formula, symmetry, system, method, median mean free path of heat-carrying phonons [nm], median group velocity of heat-carrying phonons [km/s], median phonon scattering time for heat-carrying modes [ps]
Al1 Be1 Cl1 Na4 O12 Si4, I-4, temperature: 600 K, DFT-r2SCAN, 15, 3.4, 3.5